First-principles data

Task: estimate the DFT (PBE) result for elpasolite cesium lithium yttrium chloride.
Answer: unit cell dimension a 10.62 angstrom, density 3.187 g cm⁻³ and average distance from each atom to its closest neighbor 2.870 angstrom
In the lab, it shows a = 10.479 Å (elpasolite (cubic K2NaAlF6 type), powder X-ray diffraction) and a density of 3.31 g/cm³.